At the DD-PBE0 on HSE06 geometries level, a S$_\text{O}$ center in bixbyite In$_2$O$_3$ (charge +1, spin 1/2, about C1 symmetry, nucleus: In with 6 O at 2.16 to 2.23 Å, 3.5 Å from the atom with the most spin) (remark: this charge is never the stable one; the isotropic part lacks core polarization) shows an isotropic part of the ¹¹⁵In hyperfine interaction of -52.5 MHz and a ¹¹⁵In dipolar hyperfine coupling T (A∥ = A$_{iso}$ + 2T) of -1.32 MHz.